{"compound": "Hf₃ZrCN₃", "space_group": "Amm2", "method": "DFT-PBE", "formation energy per atom [eV/atom]": -1.61}
{"compound": "Si₃Ge₂Sn", "space_group": "P3m1", "system": "(112̄0) slab, 4.0-Å-thick slab passivated with hydrogen", "method": "DFT-r2SCAN", "E_surf with the bulk solid and H₂ molecules as reference states [J m⁻²]": 0.192}
{"compound": "cubic Mg₂Ge", "system": "(111) slab, 3.7 Å slab", "method": "HSE06@PBE", "EA [eV]": 2.68}
{"compound": "ordered GaAs₀.₅Sb₀.₅", "space_group": "Pmc2₁", "method": "PET-OMat-S (machine-learned potential)", "formation energy per atom [eV/atom]": -0.21}